DFT results

At the DD-PBE0 on HSE06 geometries level, interstitial Si (Si_i) in zinc-blende SiC (3C polytype, charge +3, spin 1/2, about C3v symmetry, nucleus: Si with 4 C at 1.82 to 1.83 Å and 6 Si at 2.38 to 2.40 Å, part of the defect and with the most spin) (remark: the cell is far too small for this state) shows an integrated spin magnetization in the atom's Voronoi volume of 0.030 electrons.

At the DD-PBE0 on HSE06 geometries level, a Nb–N defect pair (Nb_Hf–N_i) in monoclinic HfO2 (P2_1/c) (charge -1, spin 1/2, about C1 symmetry, nucleus: Hf with 7 O at 2.05 to 2.24 Å, 4.09 Å from the atom with the most spin) (remark: this charge is never the stable one) shows an integrated spin magnetization in the atom's Voronoi volume of 0.003 electrons.